Calculated properties

At the r2SCAN level, substitutional bismuth on the titanium site in cubic perovskite strontium titanium oxide (remark: this charge state isn't settled) shows a Bi–O nearest-neighbour bond length for charge +1 of 2.04 angstrom, a displacement of Bi from the lattice site in charge state +1 of 0.00 angstrom, a Bi–O nearest-neighbour bond length for charge -1 of 2.19 angstrom and a displacement of Bi from the lattice site in charge state -1 of 0.07 angstrom.